{"compound": "Sc5Ni", "space_group": "C2/m", "method": "MS-B86bl", "remark": "doubtful: it includes the strain energy of another functional's geometry", "ΔH_f [eV/atom]": -0.1}
{"compound": "SrLaZn2Si2", "space_group": "C2/c", "method": "PET-OMat-S (machine-learned potential)", "bulk modulus B [GPa]": 62}
{"compound": "Ba3SrGe2O6", "space_group": "P-3m1", "system": "+1% biaxial strain in the (10-10) plane", "method": "rMS-RPBEl", "computed direct band gap [eV]": 2.527}
{"compound": "Mn2TiS4", "space_group": "Cm", "system": "under biaxial strain of -0.8% in the (001) plane", "method": "WC", "computed E_gap [eV]": 0.0}